Calculated properties

According to DFT-r2SCAN, Ba$_6$Os$_2$ON$_6$ in R$\bar{3}$, #148 has a mean vibrational wavenumber of the Ba sublattice of 88 1/cm, a mean vibrational wavenumber of the Os sublattice of 131 1/cm, a mean vibrational wavenumber of the O sublattice of 251 1/cm and a mean vibrational wavenumber of the N sublattice of 370 1/cm.
According to r2SCAN with spin–orbit coupling, electrons in Tl3SbS3 in R3m has a Seebeck coefficient at 900 K and a carrier concentration of 1e+18 cm⁻³ of -642 μV/K, a Seebeck coefficient at 900 K and a carrier concentration of 1e+19 cm⁻³ of -447 μV/K, a Seebeck coefficient at 900 K and a carrier concentration of 1e+20 cm⁻³ of -256 μV/K and a Seebeck coefficient at 900 K and a carrier concentration of 1e+21 cm⁻³ of -100 μV/K.
At the r2SCAN+U level, NaNiF$_3$ in Pnma, #62 (at 300 K) shows a cutoff frequency for 50% of the phonon heat transport of 67 1/cm and a cutoff frequency for 90% of the phonon heat transport of 263 1/cm.
At the HSE06 with spin–orbit coupling level, electrons in the conduction band of ZnC$_2$O$_4$N$_4$H$_6$ in Pc, #7 shows a Seebeck coefficient at 900 K and a carrier concentration of 1e+18 cm⁻³ of -722 μV/K, a Seebeck coefficient at 900 K and a carrier concentration of 1e+19 cm⁻³ of -524 μV/K, a Seebeck coefficient at 900 K and a carrier concentration of 1e+20 cm⁻³ of -327 μV/K and a Seebeck coefficient at 900 K and a carrier concentration of 1e+21 cm⁻³ of -141 μV/K.